Computed values

Compound, Case, Theory, Remark, Lower limit of log10 of the uptake rate on oxidised Mo over that on HfO2 (250 °C), Upper limit of log10 of the uptake rate on oxidised Mo over that on HfO2 (250 °C)
"native molybdenum oxide, modeled as amorphous MoO3 with 4.1 OH groups per nm², compared with amorphous HfO2 with 6.7 OH groups per nm²", "initial uptake of MoO2Cl2 after the inhibitor butanethiol (100 Pa; a layer with a one-molecule gap in each cell wherever it stays), precursor at 10 Pa", transition-state theory on rev-vdW-DF2//r2SCAN+rVV10 (no better than guessing on published processes), "this method missed its lab check on sticking probabilities; first steps on ideal surfaces, not a film's selectivity; one patch of a glass that a learned potential made; the limits are for a further step that takes 1 s or no time; this approach missed its lab check on selectivity; uptake on oxidised Mo is rough", -7.1, -1.0